First-principles data

## a bilayer of PtSSe (Se-Pt-S from the bottom) on H-MoTe2 with its upper layer shifted 5/6 of the cell's long diagonal from AbA AbC stacking, sites lettered from the bottom, anions in capitals, strained to a common lattice, AbA BcA is at 1/3
r2SCAN+rVV10 results
remark: not checked against measurements
energy with respect to AbA BcA stacking: 55.65 meV per unit cell
vertical distance between the nearest atomic planes of adjacent layers: 3.767 Å
dipole potential step (upper vacuum relative to lower vacuum): -798.9 mV